Formula; Symmetry; Case; Theory; Remark; Result
ordered Zr2CTe0.5Se0.5; P-6m2; Ti_Zr defect (site 1 of 2), 1/16 substitution; PBEsol; -; ΔE_sub 0.61 eV
ordered GaAs0.4Sb0.6; Cm; As_Sb^{0} defect (site 1 of 3), 30-atom cell, chemical potentials of the pure elements; PBEsol; doubtful: it relaxed to a cell whose proportions differ from the given one's by over 8%; E_form -0.41 eV
LaRhGa5; P4/mmm; -; r²SCAN; -; near-Fermi-level density of states (DOS, window half-width ≈ 0.4 eV) 0.323 states/eV per atom
ScNi4Cd; F-43m; Fe_Ni defect, 1/16 substitution; SOGGA; -; ΔE_sub 0.60 eV
EuZn11; I4_1/amd; Au_Zn defect (site 1 of 3), 1/22 substitution; PET-OMat-S (machine-learned potential); -; ΔE_sub -0.55 eV
BeSnSb2 (110); I-42d; d_slab = 19.2 Å; PBEsol; -; electron work function 4.50 eV
Sc3ZrSn2N2; P3m1; Nb_Zr defect, 1/4 substitution; HSE06; -; near-Fermi-level density of states (DOS, window half-width ≈ 0.4 eV) 0.300 states/eV per atom
EuCd2Sb2; P-3m1; -; LDA; -; "near-Fermi-level density of states (DOS, window half-width ≈ 0.2 eV) 0.399 states/eV per atom; spin polarisation near the Fermi level 87.76 %; largest on-site spin moment 6.770 Bohr magnetons"
Sc5SnBi4; I4/m; -; BEEF-vdW; doubtful: it includes the strain energy of another functional's geometry; ΔH_f -0.55 eV atom⁻¹
ZrNbAlC (10-10); P-3m1; d_slab = 8.3 Å; MVS; -; near-Fermi-level density of states (DOS, window half-width ≈ 0.2 eV) 0.501 states/eV per atom
SnSi3; P-4m2; neutral Si vacancy (next to 4 Si), 32-atom cell, Si-rich; r²SCAN; doubtful; E_form 3.72 eV
Ca2Hf3O8; C2/m; (100) surface, 10.5 Å film; r²SCAN; doubtful: two programs disagree under PBEsol; CBM depth below vacuum 0.40 eV
NbPd; C2/m; -; MS1; -; "near-Fermi-level density of states (DOS, window half-width ≈ 0.2 eV) 0.725 states/eV per atom; Fermi-surface average of v_F 4.196 10⁵ m/s"
Hf3Ge2; P4/mbm; Ca_Hf defect (4-fold site), 1/18 substitution; PET-OMAD-S (machine-learned potential); -; ΔE_sub 1.34 eV
Ba2CuGe3; Fmmm; Cu_Ge^{0} defect (site 1 of 2), 24-atom cell, chemical potentials of the pure elements; HSE06; doubtful: it includes the strain energy of another functional's geometry; E_form 1.65 eV
Tl2Pb2Se3; P-1; Cd_Tl defect, 1/8 substitution; r²SCAN; -; "computed widest band gap in the vicinity of the Fermi level 0.516 eV; computed energy of the lowest unoccupied state relative to the highest occupied state 0.000 eV"
CoPt2Ni (110); Pmm2; d_slab = 4.3 Å; r²SCAN; -; magnetic moment 1.01 μ_B/atom
PtBiS; P2_13; -; PBEsol; -; "isotropic Poisson ratio (VRH) 0.351; aggregate compressional wave velocity V_P 3.732 km s⁻¹; v_t (polycrystal) 1.786 km s⁻¹; θ_D from elastic constants 217.7 K"
BaMgAuAg; R3m; -; PBEsol; -; lowest Γ-point phonon frequency excluding acoustic modes (imaginary reported as negative) 64.56 cm^-1
BaPtNiAl5 (100); Imm2; d_slab = 4.1 Å; HSE06; doubtful: it includes the strain energy of another functional's geometry; specific surface energy 1.19 J m⁻²
ZrAu2Al (110); Fm-3m; d_slab = 4.6 Å; HSE06; -; near-Fermi-level density of states (DOS, window half-width ≈ 0.2 eV) 0.550 states/eV per atom
double perovskite Sr2IrCuO6; -; -; SevenNet-0 (machine-learned potential); "not the ground state; doubtful: it relaxed to a cell whose proportions differ from the given one's by over 8%"; "arithmetic mean of the Voigt and Reuss shear moduli 37.50 GPa; Hill Young's modulus E_H 100.3 GPa; C11 167.2 GPa; C12 78.00 GPa; C13 80.32 GPa; C33 122.8 GPa"
Heusler ErAg2In (110); -; d_slab = 7.3 Å; PBEsol; -; electron work function 3.57 eV
LaNiCu2; R3m; Cu_Ni^{0} defect, 32-atom cell, chemical potentials of the pure elements; MACE-MPA-0 (machine-learned potential); -; E_form 0.25 eV